Computed values

Compound	Symmetry	System	Functional	Result
Ta-Ru-Ni-Al compound TaRuNiAl	F4̄3m, No. 216	-	LDA	mean Fermi velocity 3.292 10⁵ m/s
CuS₃Si	Pmma, No. 51	-	r2SCAN+D3(BJ)	volume 20 Å³ per atom
MgLaAgGe₂ (magnesium lanthanum silver germanide)	F222, No. 22	-	HISS+SOC	density of states within about 0.4 eV of the Fermi level 0.349 states/eV per atom
Hf-Mn-Au-Rh compound HfMnAuRh	F4̄3m, No. 216	on the lattice of HfMnRuRh	OFR2	net magnetic moment 1.1 μB per atom